Relaxed structures from a DFT study of an ordered monolayer of the carboxylic acid C12H22O2 (R-COOH → RCOO* + ½ H2, R = undec-10-enyl) on bare Al(111)

They can include metastable forms, forms that only their symmetry keeps from distorting, and reference structures, such as a clean host or a free molecule. Many lattices were held, and may come from another functional. Learned potentials proposed many of the starting structures, and made any amorphous part.

A slab (12 Al, 12 C, 21 H and 2 O atoms), relaxed in rev-vdW-DF2 with the first 6 atoms held:
47
Lattice="-4.2304 -2.4424 0 0 -4.8848 0 0 0 42" pbc="T T F"
Al -2.82 -3.257 1
Al 0 -3.257 1
Al -1.41 -0.814 1
Al -1.41 -4.071 3.303
Al -2.82 -1.628 3.303
Al 0 -1.628 3.303
Al -4.194 -7.305 5.695
Al -2.854 -4.863 5.748
Al -1.403 -2.475 5.688
Al -1.375 -0.825 7.909
Al -2.766 -3.262 8.195
Al -4.189 -5.725 8.265
O -2.959 -3.465 10.095
O -4.086 -5.422 10.174
C -3.607 -4.369 10.725
C -3.888 -4.143 12.188
H -0.666 -1.238 12.223
H -2.762 -2.318 12.292
H -3.989 -5.123 12.685
H -1.895 -3.724 12.915
C -2.887 -3.234 12.895
H -0.096 -4.838 14.274
C -3.327 -2.875 14.314
H -2.198 -5.919 14.418
H -3.463 -3.797 14.914
C -2.354 -1.943 15.032
H -1.362 -2.432 15.101
C -2.82 -6.422 16.43
H -3.807 -5.923 16.357
H -1.666 -4.593 16.545
H -2.989 -2.446 17.04
C -1.842 -5.5 17.156
H -0.858 -1.119 17.234
H -3.286 -4.569 18.477
C -2.313 -5.093 18.552
H -1.126 -3.285 18.712
H -2.508 -6.001 19.154
C -1.316 -4.207 19.295
H -0.342 -4.73 19.362
H -2.732 -3.271 20.636
C -1.784 -3.84 20.711
H -0.535 -2.043 21.051
H -2.013 -4.764 21.27
C -0.777 -3.03 21.468
C -0.152 -3.443 22.575
H -0.366 -4.423 23.014
H -3.638 -5.27 23.084

A slab (12 Al, 12 C, 21 H and 2 O atoms), relaxed in rev-vdW-DF2 with the first 6 atoms held:
47
Lattice="-4.2304 -2.4424 0 0 -4.8848 0 0 0 42" pbc="T T F"
Al -2.82 -3.257 1
Al 0 -3.257 1
Al -1.41 -0.814 1
Al -1.41 -4.071 3.303
Al -2.82 -1.628 3.303
Al 0 -1.628 3.303
Al -2.847 -4.862 5.702
Al -1.408 -2.476 5.7
Al -4.185 -2.419 5.762
Al -1.441 -5.714 7.915
Al -0.031 -3.252 8.203
Al -2.839 -3.278 8.263
O -4.146 -5.947 10.099
O -3.024 -3.028 10.181
C -3.621 -6.926 10.737
C -3.717 -6.869 12.237
H -2.609 -5.011 12.234
H -0.486 -4.029 12.477
H -3.628 -2.999 12.658
C -2.655 -5.934 12.842
H -1.66 -1.527 12.769
C -2.989 -5.59 14.294
H -3.987 -5.109 14.321
H -1.852 -3.751 14.384
H -3.093 -6.523 14.882
H -0.991 -5.16 15.014
C -1.984 -4.672 14.984
C -2.413 -4.292 16.402
H -3.403 -3.796 16.36
H -1.262 -2.463 16.529
H -2.565 -5.213 16.998
C -1.427 -3.38 17.128
H -0.441 -3.882 17.188
C -1.89 -2.998 18.533
H -2.865 -2.475 18.471
H -0.707 -1.19 18.726
H -2.082 -3.917 19.12
C -0.897 -2.122 19.293
H -4.152 -5.085 19.357
H -2.324 -6.089 20.633
C -1.378 -1.778 20.711
H -0.132 -4.874 21.087
H -1.618 -2.71 21.253
C -0.381 -0.98 21.491
C -4.001 -3.843 22.603
H -4.218 -4.826 23.033
H -3.268 -3.225 23.127

A slab (12 Al, 12 C, 21 H and 2 O atoms), relaxed in rev-vdW-DF2 with the first 6 atoms held:
47
Lattice="-4.2304 -2.4424 0 0 -4.8848 0 0 0 42" pbc="T T F"
Al -2.82 -3.257 1
Al 0 -3.257 1
Al -1.41 -0.814 1
Al -1.41 -4.071 3.303
Al -2.82 -1.628 3.303
Al 0 -1.628 3.303
Al -2.796 -4.866 5.696
Al -0.01 -0.034 5.698
Al -1.456 -2.414 5.764
Al -4.205 -5.72 7.911
Al -2.811 -3.288 8.193
Al -1.384 -0.821 8.259
O -2.656 -3.062 10.088
O -1.516 -1.107 10.175
C -2.079 -2.115 10.729
H -0.034 -4.631 12.202
C -2.101 -2.221 12.228
H -1.948 -3.285 12.474
H -3.529 -5.551 12.744
H -1.271 -1.637 12.657
C -3.447 -6.652 12.817
H -1.52 -4.599 14.34
H -3.507 -3.334 14.294
C -3.589 -2.23 14.269
H -2.733 -1.854 14.863
C -0.661 -4.262 14.951
H -0.73 -3.157 14.991
H -0.724 -1.056 16.311
C -0.793 -4.836 16.362
H -2.954 -4.758 16.459
H -4.159 -6.954 16.974
C -2.086 -4.449 17.074
H -2.147 -3.345 17.146
H -2.169 -1.278 18.394
C -2.205 -5.058 18.47
H -0.134 -2.498 18.633
H -1.321 -4.772 19.072
C -3.471 -4.646 19.217
H -3.509 -3.543 19.296
H -3.554 -6.359 20.534
C -3.548 -5.254 20.627
H -1.5 -2.652 20.956
H -2.637 -4.99 21.191
C -0.529 -2.374 21.389
C -0.502 -1.667 22.523
H -3.785 -3.811 22.983
H -1.418 -1.363 23.035

A slab (28 Al, 24 C, 42 H and 4 O atoms), relaxed in rev-vdW-DF2 with the first 14 atoms held:
98
Lattice="-9.8709 -2.4424 0 0 -4.8848 0 0 0 42" pbc="T T F"
Al -7.051 -5.699 1
Al -4.23 -5.699 1
Al -8.461 -3.257 1
Al -5.641 -3.257 1
Al -2.82 -3.257 1
Al 0 -3.257 1
Al -1.41 -0.814 1
Al -8.461 -6.513 3.303
Al -7.051 -4.071 3.303
Al -4.23 -4.071 3.303
Al -1.41 -4.071 3.303
Al -5.641 -1.628 3.303
Al -2.82 -1.628 3.303
Al 0 -1.628 3.303
Al -8.47 -4.92 5.623
Al -5.648 -4.906 5.61
Al -0.026 -4.867 5.599
Al -1.414 -2.476 5.632
Al -7.051 -2.417 5.588
Al -4.194 -2.419 5.619
Al -2.872 -4.857 5.689
Al -8.459 -3.26 7.812
Al -5.634 -3.223 7.854
Al -1.406 -0.845 7.911
Al -9.868 -5.706 8.189
Al -7.039 -5.672 8.152
Al -4.239 -5.707 8.198
Al -2.786 -3.256 8.259
O -9.556 -5.872 10.087
O -7.295 -5.822 10.056
O -4.159 -5.426 10.097
O -2.99 -3.494 10.164
C -8.412 -6.079 10.628
C -3.636 -4.445 10.73
H -9.554 -3.562 11.519
C -8.371 -6.695 12
H -7.397 -2.319 12.103
H -0.613 -4.659 12.168
C -3.749 -4.426 12.237
H -5.011 -1.282 12.247
C -9.532 -2.763 12.283
H -5.878 -4.664 12.546
H -2.806 -4.871 12.615
H -3.737 -3.374 12.571
H -8.367 -5.871 12.741
C -4.943 -5.206 12.788
H -0.735 -2.704 13.286
C -9.429 -3.367 13.682
H -8.458 -3.895 13.786
H -1.662 -1.355 13.934
C -0.695 -1.884 14.028
H -6.083 -2.356 14.18
C -4.854 -5.47 14.292
H -9.399 -2.554 14.432
H -3.897 -1.1 14.51
H -6.964 -5.789 14.668
C -6.007 -6.331 14.809
H -4.815 -4.514 14.852
H -1.742 -4.251 15.118
C -0.573 -2.454 15.44
H -9.475 -5.423 15.542
H -2.678 -2.876 15.709
C -1.709 -3.4 15.826
H -7.062 -3.669 16.049
H -0.533 -1.619 16.166
C -5.882 -1.87 16.272
H -4.918 -2.396 16.42
H -7.991 -2.256 16.558
C -7.028 -2.782 16.713
H -5.842 -5.861 16.925
H -2.758 -0.842 16.987
C -1.584 -3.925 17.256
H -0.618 -4.457 17.365
H -3.693 -4.338 17.547
C -2.722 -4.857 17.671
H -8.124 -5.042 17.904
H -1.532 -3.071 17.959
C -6.943 -3.246 18.167
H -5.99 -3.785 18.335
H -9.066 -3.624 18.372
C -8.111 -4.151 18.562
H -6.914 -2.363 18.834
H -3.798 -2.298 18.876
C -2.588 -5.348 19.12
H -1.606 -0.966 19.231
C -3.672 -1.418 19.521
H -9.276 -6.442 19.801
H -2.577 -4.483 19.808
C -8.07 -4.601 20.029
H -7.108 -5.12 20.206
C -9.211 -5.509 20.378
C -4.474 -1.272 20.579
H -8.081 -3.717 20.692
H -5.24 -2.013 20.824
H -4.387 -5.295 21.247
C -0.271 -2.81 21.3
H -1.09 -3.504 21.502
H -0.246 -1.891 21.894

A slab (28 Al, 24 C, 42 H and 4 O atoms), relaxed in rev-vdW-DF2 with the first 14 atoms held:
98
Lattice="-5.6405 -4.8848 0 1.4101 -7.3272 0 0 0 42" pbc="T T F"
Al -4.23 -10.584 1
Al -2.82 -8.141 1
Al 0 -8.141 1
Al -4.23 -5.699 1
Al -1.41 -5.699 1
Al -2.82 -3.257 1
Al 0 -3.257 1
Al -4.23 -8.956 3.303
Al -1.41 -8.956 3.303
Al -2.82 -6.513 3.303
Al 0 -6.513 3.303
Al -4.23 -4.071 3.303
Al -1.41 -4.071 3.303
Al 0 -1.628 3.303
Al -2.802 -9.805 5.613
Al -4.269 -7.357 5.618
Al -1.389 -7.331 5.647
Al -2.809 -4.899 5.627
Al -0.033 -4.879 5.633
Al -0.029 -0.039 5.61
Al -1.424 -2.47 5.734
Al -4.22 -10.6 7.889
Al -2.854 -8.2 7.876
Al -4.24 -5.748 7.921
Al 0.041 -8.146 8.143
Al -1.419 -5.772 8.138
Al -2.831 -3.307 8.137
Al 0.028 -3.296 8.336
O -2.61 -3.307 10.023
O -0.108 -7.933 10.064
O -1.401 -6.082 10.075
O -0.357 -3.345 10.234
C -0.819 -7.057 10.667
C -1.541 -3.406 10.721
H -2.458 -8.866 11.73
H -3.199 -5.166 11.882
H -3.232 -7.307 11.999
C -1.062 -7.25 12.139
H -3.889 -3.589 12.199
C -1.727 -3.629 12.2
C -2.415 -7.958 12.359
C -3.081 -4.27 12.516
H -0.24 -7.855 12.553
H -1.067 -6.275 12.65
H -0.88 -4.235 12.559
H -1.626 -2.648 12.705
H -4.167 -9.794 13.43
H -4.796 -6.112 13.552
C -2.632 -8.323 13.828
H -4.788 -8.198 13.842
H -4.019 -11.847 13.958
C -3.272 -4.644 13.983
C -4.006 -8.932 14.106
H -1.842 -9.027 14.15
C -4.651 -5.255 14.237
H -2.488 -5.357 14.298
H -2.501 -7.423 14.458
H -3.138 -3.754 14.627
H -0.126 -5.917 15.164
H -0.792 -2.251 15.233
C -4.19 -9.374 15.559
H -0.706 -4.313 15.608
H 0.02 -7.979 15.669
C -4.873 -5.706 15.679
H -3.417 -10.12 15.818
C 0.065 -5.068 15.849
C -0.623 -1.404 15.927
H -4.106 -6.453 15.953
H -4.008 -8.514 16.231
H -4.709 -4.851 16.362
H -1.676 -6.972 16.886
H -2.38 -3.318 16.931
C -0.114 -5.533 17.294
H -2.276 -5.378 17.328
H -1.585 -9.052 17.354
C -0.832 -1.875 17.366
H 0.662 -6.281 17.538
C -1.497 -6.121 17.572
H -0.06 -2.623 17.621
C -2.219 -2.465 17.617
H 0.074 -4.688 17.983
H -0.655 -1.032 18.06
H -3.231 -8.108 18.581
H -3.943 -4.474 18.603
C -1.678 -6.596 19.021
C -2.427 -2.935 19.064
C -2.992 -7.278 19.261
H -0.855 -7.3 19.254
C -3.738 -3.631 19.275
H -1.601 -3.63 19.318
H -1.563 -5.75 19.721
H -2.337 -2.085 19.762
C -3.232 -10.649 20.208
C -3.861 -6.973 20.227
H -4.162 -11.216 20.308
H -4.795 -7.527 20.348
H -3.079 -9.821 20.904
H -3.674 -6.157 20.93

A slab (28 Al, 24 C, 42 H and 4 O atoms), relaxed in rev-vdW-DF2 with the first 14 atoms held:
98
Lattice="-9.8709 -2.4424 0 0 -4.8848 0 0 0 42" pbc="T T F"
Al -7.051 -5.699 1
Al -4.23 -5.699 1
Al -8.461 -3.257 1
Al -5.641 -3.257 1
Al -2.82 -3.257 1
Al 0 -3.257 1
Al -1.41 -0.814 1
Al -8.461 -6.513 3.303
Al -7.051 -4.071 3.303
Al -4.23 -4.071 3.303
Al -1.41 -4.071 3.303
Al -5.641 -1.628 3.303
Al -2.82 -1.628 3.303
Al 0 -1.628 3.303
Al -9.834 -7.303 5.619
Al -5.667 -4.866 5.601
Al -2.82 -4.856 5.587
Al -7.054 -2.478 5.635
Al -4.24 -2.478 5.616
Al -1.416 -2.46 5.609
Al -8.511 -4.856 5.692
Al -4.231 -5.707 7.802
Al -7.045 -5.738 7.915
Al -1.405 -0.782 7.855
Al -5.641 -3.262 8.216
Al -0.007 -3.273 8.179
Al -2.807 -3.221 8.153
Al -8.427 -3.265 8.276
O -9.788 -5.463 10.077
O -5.314 -3.5 10.115
O -3.057 -3.389 10.054
O -8.632 -3.525 10.181
C -4.157 -3.773 10.593
C -9.254 -4.502 10.73
H -5.873 -5.785 11.501
H -3.354 -5.479 11.49
C -4.046 -4.668 11.797
C -9.325 -4.55 12.238
H -0.738 -3.835 12.223
C -5.356 -5.245 12.317
H -8.386 -5.039 12.566
H -6.029 -4.423 12.621
H -3.504 -4.117 12.587
H -9.284 -3.516 12.622
H -1.585 -2.327 12.559
C -0.655 -2.886 12.781
H -4.461 -2.139 13.157
H -6.972 -2.393 13.342
C -5.106 -1.303 13.493
C -6.379 -1.868 14.118
H -1.796 -4.938 14.165
H -4.527 -5.659 14.275
C -0.556 -3.174 14.28
H -9.474 -6.145 14.483
H -7.011 -5.916 14.475
H -2.668 -3.477 14.659
C -1.716 -4.028 14.795
H -5.485 -3.666 14.927
H -0.508 -2.226 14.853
H -7.984 -3.869 15.225
C -6.095 -2.813 15.285
C -7.354 -3.342 15.968
H -5.468 -2.288 16.033
H -2.782 -1.355 16.061
C -1.585 -4.451 16.258
H -7.96 -2.487 16.327
H -0.624 -4.985 16.398
H -3.693 -4.816 16.581
C -2.732 -5.35 16.72
H -6.447 -5.129 16.787
H -1.533 -3.552 16.904
H -8.936 -5.35 17.085
C -7.058 -4.276 17.142
C -8.319 -4.804 17.825
H -6.434 -3.742 17.886
H -3.806 -2.72 17.947
H -8.936 -3.955 18.173
C -2.618 -0.925 18.174
H -1.663 -1.465 18.323
H -4.737 -1.296 18.428
C -3.779 -1.823 18.598
H -7.361 -6.546 18.677
H -2.574 -4.925 18.84
C -8.019 -5.722 19.019
H -0.015 -4.461 18.958
C -9.259 -6.302 19.629
H -7.449 -5.166 19.784
H -4.887 -4.131 19.903
C -3.708 -2.266 20.068
H -2.742 -2.781 20.233
C -4.845 -3.171 20.437
H -3.71 -1.377 20.726
C -9.651 -6.134 20.894
H -0.698 -4.146 21.276
C -5.808 -2.876 21.314
H -6.633 -3.562 21.521
H -9.065 -5.537 21.599
H -5.806 -1.929 21.862

A slab (16 Al, 12 C, 21 H and 2 O atoms), relaxed in rev-vdW-DF2 with the first 8 atoms held:
51
Lattice="-5.6405 0 0 0 -4.8848 0 0 0 42" pbc="T T F"
Al -2.82 -3.257 1
Al 0 -3.257 1
Al -4.23 -0.814 1
Al -1.41 -0.814 1
Al -4.23 -4.071 3.303
Al -1.41 -4.071 3.303
Al -2.82 -1.628 3.303
Al 0 -1.628 3.303
Al -4.214 -2.455 5.641
Al -0.015 -0.013 5.636
Al -2.784 -4.846 5.729
Al -1.446 -2.41 5.653
Al -0.027 -3.269 7.876
Al -4.253 -0.863 7.913
Al -2.874 -3.278 8.217
Al -1.422 -0.846 8.197
O -2.705 -3.547 10.112
O -1.448 -0.544 10.106
C -1.978 -4.425 10.701
H -0.608 -2.369 11.589
H -5.177 -3.751 11.864
C -1.653 -4.19 12.147
C -0.439 -3.239 12.249
H -2.526 -3.718 12.626
H -1.443 -0.263 12.649
H -4.822 -0.938 13.152
H -3.752 -2.284 13.537
C -0.221 -2.764 13.685
C -4.693 -1.791 13.847
H -1.149 -2.273 14.042
H -0.072 -3.635 14.353
H -3.482 -4.343 14.792
H -2.437 -0.823 15.192
C -4.552 -1.276 15.28
C -3.38 -0.317 15.482
H -5.493 -0.769 15.574
H -4.45 -2.135 15.972
H -2.166 -2.882 16.421
H -1.129 -4.252 16.818
C -3.254 -4.686 16.916
C -2.067 -3.742 17.111
H -4.186 -4.162 17.206
H -3.164 -0.659 17.61
H -0.864 -1.375 17.991
C -1.937 -3.224 18.549
C -0.847 -2.207 18.708
H -2.906 -2.767 18.832
H -1.773 -4.066 19.246
C -5.524 -2.235 19.633
H -4.773 -1.444 19.699
H -5.46 -3.043 20.369

A slab (16 Al, 12 C, 21 H and 2 O atoms), relaxed in rev-vdW-DF2 with the first 8 atoms held:
51
Lattice="2.8203 4.8848 0 -2.8203 4.8848 0 0 0 42" pbc="T T F"
Al 0 1.628 1
Al -1.41 4.071 1
Al 1.41 4.071 1
Al 0 6.513 1
Al 0 3.257 3.303
Al -1.41 5.699 3.303
Al 1.41 5.699 3.303
Al 0 8.141 3.303
Al -1.402 2.456 5.655
Al 1.404 2.455 5.658
Al 0.001 4.87 5.669
Al 0.006 9.739 5.718
Al 0.002 6.537 7.922
Al 0.002 1.702 7.96
Al 1.396 4.135 8.319
Al -1.393 4.13 8.376
O 1.678 3.974 10.217
O -1.705 3.942 10.267
C -0.031 8.567 10.783
H 0.808 2.052 11.699
H 0.54 6.874 11.867
C -0.064 7.783 12.069
C 1.357 2.514 12.541
H 0.787 3.425 12.805
H 0.501 8.339 12.84
H -0.883 5.515 13.426
H 2.23 5.619 13.399
C -1.429 6.433 13.725
C -0.001 1.169 14.231
H -0.542 2.089 14.531
H -0.846 6.874 14.557
H -2.273 4.148 15.109
H 0.846 4.293 15.113
C 0.022 0.193 15.408
C 1.45 4.727 15.934
H -2.192 5.509 16.229
H 0.928 5.66 16.226
H -0.538 3.002 16.796
H -0.837 7.711 16.822
C 1.464 3.76 17.118
C 0.064 3.419 17.627
H 2.064 4.187 17.945
H -0.454 4.345 17.943
H 0.622 1.517 18.486
H 0.879 6.453 18.469
C 0.069 2.426 18.8
C 1.508 6.927 19.236
H 0.627 2.859 19.649
C 0.994 7.137 20.451
H -0.027 6.839 20.7
H -1.241 2.728 21.243

A slab (16 Al, 12 C, 21 H and 2 O atoms), relaxed in rev-vdW-DF2 with the first 8 atoms held:
51
Lattice="-5.6405 0 0 0 -4.8848 0 0 0 42" pbc="T T F"
Al -2.82 -3.257 1
Al 0 -3.257 1
Al -4.23 -0.814 1
Al -1.41 -0.814 1
Al -4.23 -4.071 3.303
Al -1.41 -4.071 3.303
Al -2.82 -1.628 3.303
Al 0 -1.628 3.303
Al -5.633 -4.839 5.643
Al -2.823 -4.841 5.637
Al -1.406 -2.465 5.695
Al -4.232 -2.446 5.673
Al -1.404 -0.759 7.845
Al -4.23 -0.747 7.935
Al -5.619 -3.194 8.24
Al -2.833 -3.185 8.168
O -0.296 -3.344 10.149
O -2.553 -3.245 10.063
C -1.454 -3.479 10.68
H -2.644 -0.897 11.555
H -3.672 -4.422 11.988
C -1.557 -3.985 12.096
C -2.741 -0.06 12.273
H -0.598 -4.462 12.359
H -1.671 -3.111 12.766
H -3.968 -2.384 13.154
H -4.974 -1.018 13.63
C -2.852 -0.604 13.694
C -4.037 -1.552 13.882
H -1.915 -1.131 13.966
H -2.936 -4.648 14.41
H -5.249 -3.9 14.793
H -0.622 -2.526 15.243
C -4.141 -2.11 15.302
C -5.325 -3.055 15.505
H -3.202 -2.642 15.553
H -4.209 -1.273 16.024
H -0.906 -0.501 16.417
H -1.925 -4.011 16.844
C -5.436 -3.6 16.929
C -0.99 -4.535 17.12
H -4.506 -4.139 17.197
H -5.508 -2.756 17.641
H -2.215 -2.014 17.976
C -1.113 -0.187 18.552
C -2.21 -1.196 18.71
H -0.146 -0.657 18.82
H -1.261 -4.238 19.261
H -3.912 -1.964 19.719
C -3.155 -1.178 19.654
H -3.198 -0.385 20.406
